Calculated properties

When K<sub>2</sub>TlMoCl<sub>8</sub> in P2/m is calculated with r²SCAN+U+rVV10, the sizes of spin moments (with spin-orbit coupling, Mo) is 2.10 μB.
When Y<sub>4</sub>SbSe<sub>2</sub> in Cmcm is calculated with r²SCAN+rVV10, the width of hyperbolic range is 0.00 eV and the mean interband ε2 from 800 to 2500 nm is 28.
We ran DFT (r2SCAN) on TiW in P21/m and found that its unscreened plasma energy of free electrons is 5.23 eV, its least unscreened plasma energy over polarisations is 4.99 eV, its lowest plasmon is 10.15 eV, its sunlight absorbed by an opaque piece is 38 %, its daylight through a 10 nm film is 23 % and its width of hyperbolic range is 0.00 eV.
When ScPt<sub>6</sub>Sn in P4/mmm is calculated with DFT (r2SCAN), the wavelength (dip in reflectance) is 580 nm and the reflectance (dip in reflectance) is 55 %.
We ran DFT (r2SCAN) on Nb<sub>2</sub>WRh<sub>9</sub> in P4/mmm and found that its colour CIELAB (L*) is 85, its colour CIELAB (a*) is -1, its colour CIELAB (b*) is -3 and its colour CIELAB (C*) is 3.
When MgIn<sub>2</sub>Bi<sub>2</sub> in Cm is calculated with r²SCAN+rVV10, the unscreened plasma energy of free electrons is 3.09 eV, the least unscreened plasma energy over polarisations is 2.15 eV, the lowest plasmon is 11.39 eV, the plasmonic quality −ε1/ε2 at 633 nm is 0.04, the sunlight absorbed by an opaque piece is 37 % and the daylight through a 10 nm film is 13 %.
When Ba<sub>4</sub>Ta<sub>2</sub>WO<sub>12</sub> in R3m is calculated with r²SCAN shifted to the HSE06 gap, the onset of direct absorption at 1 per μm is 4.62 eV, the computed onset above band gap is 0.27 eV, the onset of direct absorption at 10 per μm is 4.95 eV, the direct absorption at 589 nm is 0.00 per μm and the efficiency of an ideal solar cell 0.5 μm thick by direct absorption is 0.0 %.
We ran DFT (r2SCAN) on Ca<sub>4</sub>Ni<sub>2</sub>CuC<sub>5</sub> in C2/m and found that its states at the Fermi level is 0.18 per eV per atom.
We ran DFT (r2SCAN) on Zr<sub>2</sub>Pt<sub>3</sub> in Cmcm and found that its mean interband ε2 from 800 to 2500 nm is 28.
We ran r²SCAN shifted to the HSE06 gap on Pa<sub>2</sub>N<sub>3</sub>H in C2/m and found that its computed onset above band gap is 0.34 eV, its onset of direct absorption at 10 per μm is 3.01 eV, its direct absorption at 589 nm is 0.00 per μm and its efficiency of an ideal solar cell 0.5 μm thick by direct absorption is 6.9 %.
We ran DFT (r2SCAN) on HfNiRhAl in F-43m and found that its shear modulus is 60.4 GPa, its Young's modulus is 164 GPa, its Poisson ratio is 0.35, its density is 10.4 g/cm³, its hydrostatic bulk modulus is 186 GPa and its universal anisotropy index is 1.1.
When CaMg11Ag in C2/m is calculated with DFT (r2SCAN), the electrons per atom (filled shells, Ag 4d) is 9.9 and the band centre from the Fermi level (filled shells, Ag 4d) is -5.29 eV.
When TlH2I3 in C2/c is calculated with r²SCAN+rVV10, the electrons per atom (filled shells, Tl 6s) is 2.0, the band centre from the valence band top (filled shells, Tl 6s) is -4.11 eV, the electrons per atom (filled shells, Tl 6p) is 0.9, the electrons per atom (filled shells, H 1s) is 0.7, the band centre from the valence band top (filled shells, H 1s) is -4.72 eV and the electrons per atom (filled shells, I 5p) is 5.2.
We ran DFT (r2SCAN) on Os<sub>4</sub>Al<sub>13</sub> in C2/m (remark: metallic, and in good metals electrons carry most of the heat) and found that its bulk over shear modulus is 1.80, its longitudinal sound speed is 6.26 km/s, its transverse sound speed is 3.54 km/s, its mean sound speed is 3.93 km/s, its Debye temperature is 472 K and its minimum lattice thermal conductivity is 1.2 W/(m K).
We ran hybrid DFT (HSE06) on SrNpO2(SeO3)2 in P-1 and found that its sizes of the largest moments within atomic spheres (Np) is 0.80 μB.
When SrLaY<sub>2</sub>Se<sub>4</sub> in P2/m is calculated with r²SCAN+rVV10, the field gradient Vzz (Sr) is -0.81 ×10²¹ V/m², the field gradient's asymmetry (Sr) is 0.78, the quadrupole coupling size (Sr) is 5.95 MHz, the highest NQR line (Sr) is 0.941 MHz, the field gradient Vzz (La) is -1.54 ×10²¹ V/m² and the field gradient's asymmetry (La) is 0.45.